Calculated properties

| Formula | Case | Method | Remark | E_seg relative to a bulk MoSi₂ interstitial site (negative = bound) [eV] |
|---|---|---|---|---|
| interstitial F at the coincidence interface of tetragonal MoSi2(110) with TiN(001) | most stable interstitial site, solute density one per 1.06 nm², cells matched 6:12 at the surfaces, in-plane twist 1.7°, TiN strains 2.7% and -3.8% | DFT-r2SCAN | not checked against measurements; an idealized interface, with no sites tried inside the TiN | -4.02 |